{"compound": "Cs₂RbNbOF₅", "space_group": "I4mm", "system": "Ta-for-Nb substitution (TaNb), 1 in every 4 substituted", "method": "DFT (r2SCAN)", "remark": "doubtful: a missing or small moment may come from starting with too little spin, or none", "density of states within about 0.4 eV of the Fermi energy [states/eV per atom]": 0.280}
{"compound": "Bi2Te3-type In2Te3", "space_group": "R-3m", "method": "vdW-DF3-opt1", "density of states within about 0.4 eV of the Fermi energy [states/eV per atom]": 0.380}
{"compound": "TiW", "space_group": "R3", "system": "neutral vacant Ti site (VTi) (12-fold site), 32-atom host supercell", "method": "hybrid DFT (HSE06)", "remark": "doubtful: the average over energy may be far from the value at the Fermi level itself, and can even change the other way", "density of states within about 0.4 eV of the Fermi energy [states/eV per atom]": 0.679}
{"compound": "Hf₃Co₂Ga₄", "space_group": "P3", "system": "neutral vacant Co site (VCo) (next to 3 Ga and 6 Hf), 27-atom host supercell", "method": "r2SCAN+rVV10", "density of states within about 0.4 eV of the Fermi energy [states/eV per atom]": 0.445}
{"compound": "NbW₃S₆Se₂", "space_group": "P6̄m2", "system": "neutral Se on the W site (SeW) (site 2 of 2), 36-atom host supercell", "method": "OFR2", "density of states within about 0.4 eV of the Fermi energy [states/eV per atom]": 0.290}
{"compound": "TiHf₂TaSe₈", "space_group": "C2/m", "system": "Sb-for-Se substitution (SbSe) (next to 1 Hf and 2 Ta), 1 in every 24 substituted", "method": "HISS", "density of states within about 0.4 eV of the Fermi energy [states/eV per atom]": 0.235}
{"compound": "Co₂PtNi₂Al₃", "space_group": "Cmmm", "system": "neutral Ni on the Pt site (NiPt), 32-atom host supercell", "method": "optB86b-vdW", "density of states within about 0.4 eV of the Fermi energy [states/eV per atom]": 0.883}
{"compound": "Ti₂Co₃Ir₂Pt", "space_group": "C2/m", "method": "optB88-vdW", "density of states within about 0.4 eV of the Fermi energy [states/eV per atom]": 1.083, "energy of mixing ΔE_mix (reference states: Ti₂Co₃Ir₃ and Ti₂Co₃Pt₃, both in space group R3̄m) [meV/atom]": -1.045}
{"compound": "Sc₂Ru₃Ni", "space_group": "R3̄m", "method": "HSE12s", "density of states within about 0.4 eV of the Fermi energy [states/eV per atom]": 0.433}
{"compound": "Zr₂Nb₂CN", "space_group": "P4mm", "method": "hybrid DFT (HSE06)", "density of states within about 0.4 eV of the Fermi energy [states/eV per atom]": 0.465}
{"compound": "Nb2CrB2", "space_group": "P4/mbm", "method": "DFT (LDA)", "density of states within about 0.4 eV of the Fermi energy [states/eV per atom]": 0.355}
{"compound": "WNi₁₄Ga", "space_group": "P4/mmm", "system": "neutral vacant Ni site (VNi) (site 2 of 5), 32-atom host supercell", "method": "DFT-PBEsol", "density of states within about 0.4 eV of the Fermi energy [states/eV per atom]": 1.269, "spin polarisation near the Fermi level [%]": -36.86, "total magnetic moment per cell [Bohr magnetons]": 9.074, "largest local magnetic moment (spin contribution) [Bohr magnetons]": 0.714}
{"compound": "La₂Ni₃Ga₂", "space_group": "P2₁/m", "system": "In-for-Ga substitution (InGa), 1 in every 8 substituted", "method": "DFT-PBEsol", "density of states within about 0.4 eV of the Fermi energy [states/eV per atom]": 0.681}
{"compound": "V₂CrMn", "space_group": "Fm3̄m", "system": "neutral interstitial N (Nᵢ), 32-atom host supercell", "method": "hybrid DFT (HSE06)", "density of states within about 0.4 eV of the Fermi energy [states/eV per atom]": 0.474}
{"compound": "Sr₆LiMgIn₄", "space_group": "C2/m", "method": "r2SCAN+D3(BJ)", "density of states within about 0.4 eV of the Fermi energy [states/eV per atom]": 0.661}
{"compound": "Ge₃BiGaTe₆", "space_group": "Cm", "system": "neutral vacant Te site (VTe) (site 2 of 6), 33-atom host supercell", "method": "r2SCAN+rVV10", "density of states within about 0.4 eV of the Fermi energy [states/eV per atom]": 0.296}
{"compound": "β1-trinickel silicide", "system": "Sb-for-Si substitution (SbSi), 1 in every 8 substituted", "method": "DFT-PBEsol", "density of states within about 0.4 eV of the Fermi energy [states/eV per atom]": 0.584}
{"compound": "Pd₅Bi₂", "space_group": "P1̄", "system": "neutral vacant Pd site (VPd) (site 2 of 4), 28-atom host supercell", "method": "hybrid DFT (HSE06)", "density of states within about 0.4 eV of the Fermi energy [states/eV per atom]": 0.370}
{"compound": "TaW₃Se₆Te₂", "space_group": "Pmm2", "system": "Bi-for-Se substitution (BiSe) (site 1 of 3), with 4.17% bismuth", "method": "rVV10", "density of states within about 0.4 eV of the Fermi energy [states/eV per atom]": 0.416}
{"compound": "NpAu₂Si₂", "space_group": "I4/mmm", "method": "HISS", "density of states within about 0.4 eV of the Fermi energy [states/eV per atom]": 0.481, "spin polarisation near the Fermi level [%]": 64.80, "largest local magnetic moment (spin contribution) [Bohr magnetons]": 3.593}
{"compound": "Pt₉CuSn₂", "space_group": "P4/mmm", "system": "Pd-for-Pt substitution (PdPt) (site 4 of 4), 1 in every 18 substituted", "method": "DFT (r2SCAN)", "density of states within about 0.4 eV of the Fermi energy [states/eV per atom]": 0.727}
{"compound": "Sc2Mn3ZnCd3", "space_group": "Cm", "method": "hybrid DFT (HSE06)", "density of states within about 0.4 eV of the Fermi energy [states/eV per atom]": 0.427, "energy of mixing ΔE_mix (reference states: Sc₂Mn₃Zn₄ and Sc₂Mn₃Cd₄, both in space group Fmmm) [meV/atom]": 509.9}
{"compound": "Ta₄CoSi", "space_group": "I422", "system": "neutral vacant Ta site (VTa), 24-atom host supercell", "method": "DFT (r2SCAN)", "density of states within about 0.4 eV of the Fermi energy [states/eV per atom]": 0.813}
{"compound": "LaYAuSi₃", "space_group": "Fmmm", "system": "neutral native Si interstitial (Siᵢ), 24-atom host supercell", "method": "DFT-PBEsol", "density of states within about 0.4 eV of the Fermi energy [states/eV per atom]": 0.333}
{"compound": "LaPdHg", "space_group": "P31m", "method": "hybrid DFT (HSE06)", "density of states within about 0.4 eV of the Fermi energy [states/eV per atom]": 0.577}
{"compound": "B2 PdCu", "space_group": "Pm3̄m", "system": "As-for-Pd substitution (AsPd), 1 in every 16 substituted", "method": "r2SCAN+SOC", "remark": "doubtful", "density of states within about 0.4 eV of the Fermi energy [states/eV per atom]": 0.577}
{"compound": "Sr₆Zn₅Al", "space_group": "Cmmm", "method": "DFT (r2SCAN)", "density of states within about 0.4 eV of the Fermi energy [states/eV per atom]": 0.657}
{"compound": "Hf₂Ti₂CN₃", "space_group": "P4/mmm", "system": "S-for-C substitution (SC), 1 in every 4 substituted", "method": "DFT-PBEsol", "density of states within about 0.4 eV of the Fermi energy [states/eV per atom]": 0.380}
{"compound": "Zr₄Bi₃", "space_group": "I4̄3d", "system": "neutral vacant Zr site (VZr), 28-atom host supercell", "method": "DFT (r2SCAN)", "density of states within about 0.4 eV of the Fermi energy [states/eV per atom]": 0.742}
{"compound": "A15 V₃Al", "system": "In-for-Al substitution (In(Al)), 1 in every 8 substituted", "method": "rMS-RPBEl", "density of states within about 0.4 eV of the Fermi energy [states/eV per atom]": 1.391}
{"compound": "ScNi₂Au", "space_group": "P4/mmm", "system": "neutral vacant Au site (VAu), 32-atom host supercell", "method": "M06-SX", "remark": "doubtful", "density of states within about 0.4 eV of the Fermi energy [states/eV per atom]": 0.074}
{"compound": "spinel Mg₂VO₄", "system": "Pb-for-vanadium substitution (Pb(V)), 1 in every 4 substituted", "method": "DFT (LDA)", "density of states within about 0.4 eV of the Fermi energy [states/eV per atom]": 0.341, "spin polarisation near the Fermi level [%]": 57.56, "total magnetic moment per cell [Bohr magnetons]": 1.869, "largest local magnetic moment (spin contribution) [Bohr magnetons]": 0.799}